According to r2SCAN, NiAs-type MnSb (#194) has a shear modulus of 34 GPa and a Young's modulus of 84 GPa.
At the r2SCAN level, Mn4Sb3Te (P-6m2) shows a shear modulus of 28 GPa and a Young's modulus of 71 GPa.
At the r2SCAN level, CaSiO3 (#19) shows a shear modulus of 37 GPa and a Young's modulus of 87 GPa.
At the r2SCAN+U level, La3LuCu28O48 (#202) shows a shear modulus of 97 GPa and a Young's modulus of 251 GPa.
At the r2SCAN level, Ti2Co21B6 (Fm-3m) shows a shear modulus of 101 GPa and a Young's modulus of 265 GPa.
At the r2SCAN level, MnFeB3 (Cmcm) shows a shear modulus of 171 GPa and a Young's modulus of 409 GPa.
At the r2SCAN+rVV10 level, double perovskite Ba2YBiO6 (#225) shows a shear modulus of 78 GPa and a Young's modulus of 196 GPa.
According to r2SCAN, Ni3IrSi4 (P21/m) has a shear modulus of 96 GPa and a Young's modulus of 246 GPa.
At the r2SCAN level, ScRhAl5 (#123) shows a shear modulus of 73 GPa and a Young's modulus of 179 GPa.
According to r2SCAN, MnPd3Cu4 (#71) has a shear modulus of 58 GPa and a Young's modulus of 155 GPa.
According to r2SCAN, FeAl15Sn8O32 (#1) has a shear modulus of 34 GPa and a Young's modulus of 86 GPa.
At the r2SCAN level, BiNb2O6 (C2/m) shows a shear modulus of 52 GPa and a Young's modulus of 136 GPa.
At the r2SCAN level, Sr2V5O9 (P4/mmm) shows a shear modulus of 114 GPa and a Young's modulus of 284 GPa.
According to r2SCAN, WMn3Ni12 (#229) has a shear modulus of 105 GPa and a Young's modulus of 267 GPa.
According to r2SCAN+rVV10, TlBi (P21/m) has a shear modulus of 9 GPa and a Young's modulus of 25 GPa.
According to r2SCAN+rVV10, TlBi2Te4 (#166) has a shear modulus of 6 GPa and a Young's modulus of 17 GPa.
According to r2SCAN, thiospinel CuCo2S4 has a shear modulus of 48 GPa and a Young's modulus of 127 GPa.
At the r2SCAN level, Fe2Co2Ge (R-3m) shows a shear modulus of 103 GPa and a Young's modulus of 263 GPa.
At the r2SCAN level, L12 Pt3Ge shows a shear modulus of 52 GPa and a Young's modulus of 146 GPa.
According to r2SCAN, K2ZnGeH(SH)S3 (#2) has a shear modulus of 11 GPa and a Young's modulus of 29 GPa.
At the r2SCAN level, Li3Rh2Bi2 (#160) shows a shear modulus of 20 GPa and a Young's modulus of 55 GPa.
At the r2SCAN level, LaTaN3 (Cm) shows a shear modulus of 65 GPa and a Young's modulus of 169 GPa.
According to r2SCAN, Ti9SnO20 (#12) has a shear modulus of 102 GPa and a Young's modulus of 262 GPa.
According to r2SCAN+rVV10, ScPdSi (Pnma) has a shear modulus of 53 GPa and a Young's modulus of 141 GPa.